Calculated properties

According to r2SCAN, CoAgAl2 (space group P4/mmm) (-2% (001) biaxial strain) has a magnetic moment of 0.13 μB per atom.